r²SCAN predicts that Zr2RuSi2 (space group C2/m) has a states at the Fermi level per eV per atom of its element (Zr 4d) of 0.57, a states at the Fermi level per eV per atom of its element (Ru 4d) of 0.50 and a states at the Fermi level per eV per atom of its element (Si 3p) of 0.12.

r²SCAN predicts that Sc2FePd (space group #123) has a width of hyperbolic range of 0.00 eV and a mean interband ε2 from 800 to 2500 nm of 25.

r2SCAN+rVV10 shifted to the HSE06 gap gives C2H6P2S6 (space group P21/c) an onset of direct absorption at 1 per μm of 3.22 eV, a theoretical onset above band gap of 0.23 eV, an onset of direct absorption at 10 per μm of 3.40 eV, a direct absorption at 589 nm of 0.00 per μm and an efficiency of an ideal solar cell 0.5 μm thick by direct absorption of 2.6 %.

r²SCAN gives SrNi4GeP2 (space group #123) a states at the Fermi level per eV per atom of its element (Sr 4d) of 0.22, a states at the Fermi level per eV per atom of its element (Ni 3d) of 0.80, a states at the Fermi level per eV per atom of its element (Ge 4s) of 0.068, a states at the Fermi level per eV per atom of its element (Ge 4p) of 0.35 and a states at the Fermi level per eV per atom of its element (P 3p) of 0.52.

r²SCAN predicts that ZrRuGa (space group #189) has a colour CIELAB (L*) of 75, a colour CIELAB (a*) of -3, a colour CIELAB (b*) of -4 and a colour CIELAB (C*) of 5.

r2SCAN+rVV10 gives Rb3PrTb2S6 (space group C2/m) an electron mass (along b) of 0.50 m_e, an electron mass (at 2° from a) of 0.51 m_e and an electron mass (at 2° from the normal to the ab plane) of 0.69 m_e.

r2SCAN+rVV10 predicts that Mg3GaBi2 (space group #12) has a states at the Fermi level of 0.28 per eV per atom.

r²SCAN predicts that barium hexafluorohafnate (space group #166) has a shear modulus of 24.6 GPa, a Young's modulus of 64.3 GPa, a Poisson ratio of 0.31, a density of 5.78 g/cm³, a hydrostatic bulk modulus of 55.9 GPa and a universal anisotropy index of 0.79.

r²SCAN predicts that ScVIr2Sb2 (space group #31) has a nearest neighbours (V–Ir) of 2.43 Å, a nearest neighbours (Ir–Sb) of 2.60 Å and a nearest neighbours (Sc–Ir) of 2.72 Å.

r2SCAN+rVV10 shifted to the HSE06 gap gives BaPuS3 (space group #62) a refractive index at long wavelengths of 2.63, an electronic permittivity of 6.90, a refractive index at 589 nm of 3.44, a birefringence at long wavelengths of 0.112, a birefringence at 589 nm of 0.511 and an onset of direct absorption at 1 per μm of 1.90 eV.

r²SCAN predicts that SrAuGa (space group #194) has a colour CIELAB (L*) of 82, a colour CIELAB (a*) of 1, a colour CIELAB (b*) of 4 and a colour CIELAB (C*) of 4.

r²SCAN predicts that Rh2SnSb (space group P21/m) has an elastic constant (C44) of 65.1 GPa, an elastic constant (C55) of 92.0 GPa, an elastic constant (C66) of 98.9 GPa, an elastic constant (C15) of 3.2 GPa, an elastic constant (C25) of -2.4 GPa and an elastic constant (C35) of -1.8 GPa.

r²SCAN gives CaAu2Sn3 (space group #12) a states at the Fermi level of 0.37 per eV per atom.

r²SCAN predicts that K3Ho2YO6 (space group C2/m) has an electron mass (at 2° from the normal to the ab plane) of 0.67 m_e and an electron mass (across that direction) of 0.68 m_e.

r²SCAN gives zinc indate (space group #62) an electron density of states mass of 0.23 m_e, an effective density of conduction states at 300 K of 2.9e+18 per cm³, a distance to the next conduction band of 2.25 eV, a hole mass of 1.9 m_e, a hole density of states mass of 3.1 m_e and an effective density of valence states at 300 K of 1.4e+20 per cm³.

r²SCAN predicts that Sr3AgSn3 (space group #12) has an electrons per atom (filled shells, Ag 4d) of 9.8, a band centre from the Fermi level (filled shells, Ag 4d) of -4.77 eV, an electrons per atom (filled shells, Sn 5s) of 1.6, a band centre from the Fermi level (filled shells, Sn 5s) of -7.14 eV, an electrons per atom (filled shells, Sn 5p) of 3.6 and a band centre from the Fermi level (filled shells, Sn 5p) of -1.75 eV.

r²SCAN gives Pd8Sn2P (space group #12) an interband ε2 (3 eV) of 9.6 and an interband ε2 (5 eV) of 6.7.

HSE gives lanthanum carbonate fluoride (space group #189) a theoretical least direct gap of 7.03 eV and a theoretical band gap with spin-orbit coupling of 6.76 eV.

r2SCAN+rVV10 gives C5H10ClNO (space group #19) a theoretical band gap of 4.8 eV.

r²SCAN gives Sc5Mg2Cu2In (space group P4/mbm) a states at the Fermi level of 0.90 per eV per atom.

r2SCAN+rVV10 predicts that LiTlY2Cl8 (space group #10) has a field gradient Vzz (Li) of 0.118 ×10²¹ V/m², a field gradient's asymmetry (Li) of 0.54, a quadrupole coupling size (Li) of 0.114 MHz, a highest NQR line (Li) of 0.060 MHz, a field gradient Vzz (Tl) of 10.1 ×10²¹ V/m² and a field gradient's asymmetry (Tl) of 0.88.

r2SCAN+rVV10 predicts that Rb2MnZrSe4 (space group #70) has a band centre from the valence band top (filled shells, Se 4p) of -1.81 eV.

r2SCAN + SOC predicts that (NH4)2SnP4O13 (space group #2) has a valence spin splitting of 0.00 meV, a valence spin splitting coefficient α of 0.00 eV Å, a conduction spin splitting of 0.00 meV and a conduction spin splitting coefficient α of 0.00 eV Å.

r²SCAN predicts that HfTiZn (space group P4/nmm) has a nearest neighbours (Ti–Zn) of 2.73 Å and a nearest neighbours (Hf–Zn) of 2.92 Å.

r2SCAN+rVV10 shifted to the HSE06 gap gives Ba2SrAs4 (space group #43) a theoretical onset above band gap of 0.25 eV, an onset of direct absorption at 10 per μm of 1.79 eV, a direct absorption at 589 nm of 16 per μm and an efficiency of an ideal solar cell 0.5 μm thick by direct absorption of 26.7 %.

r²SCAN predicts that KNaSmNbO5 (space group #129) has an elastic constant (C11) of 199 GPa, an elastic constant (C12) of 39.8 GPa, an elastic constant (C13) of 48.8 GPa, an elastic constant (C33) of 118 GPa, an elastic constant (C44) of 32.3 GPa and an elastic constant (C66) of 32.5 GPa.

r²SCAN predicts that Y2Ni2Ge (space group #15) has an elastic constant (C11) of 159 GPa, an elastic constant (C12) of 74.4 GPa, an elastic constant (C13) of 81.7 GPa, an elastic constant (C22) of 138 GPa, an elastic constant (C23) of 84.4 GPa and an elastic constant (C33) of 151 GPa.

r²SCAN predicts that Ba3Sn2Ge4 (space group C2/m) has a mean Bader basin volume (Ba) of 29.1 Å³, a mean Bader basin volume (Sn) of 34.7 Å³ and a mean Bader basin volume (Ge) of 29.7 Å³.

r²SCAN predicts that CoPdPt4 (space group #123) has a site moments (Co) of 2.27 μB and a site moments (Pd) of 0.31 μB.

r2SCAN+U+rVV10 shifted to the HSE06 gap gives KCo2RhCl8 (space group #148) a refractive index at 589 nm (across c) of 2.07 and a refractive index at 589 nm (along c) of 2.08.

r2SCAN+rVV10 predicts that Ba2SnBi2 (space group #36) has an electron density of states mass of 0.98 m_e, an effective density of conduction states at 300 K of 2.4e+19 per cm³, a distance to the next conduction band of 0.00 eV, a hole mass of 0.22 m_e, a hole density of states mass of 0.42 m_e and an effective density of valence states at 300 K of 6.9e+18 per cm³.

r2SCAN+rVV10 gives niobium(V) iodide (space group #14) a field gradient Vzz (Nb) of -6.72 ×10²¹ V/m², a field gradient's asymmetry (Nb) of 0.49, a quadrupole coupling size (Nb) of 52.0 MHz and a highest NQR line (Nb) of 8.50 MHz.